Calculated properties

- bare Ru(0001), C atom (bonded to 2 H and 2 C; one of 2 alike) of intact adsorbed BuOH, coverage 0.99 per nm²: r2SCAN ΔSCF on r2SCAN+rVV10 geometries (remark: its lab check passed, but had no case like this) C 1s XPS peak position on a Fermi-referenced binding-energy scale calibrated with one measured line 284.63 eV
- the reaction CHCCHCC* → CCCHCC* + H* on Al/Ni-terminated NiAl(110): optB88-vdW//rev-vdW-DF2 (remark: the same calculation in rev-vdW-DF2 missed its lab check) activation barrier relative to the adsorbed reactant 1.07 eV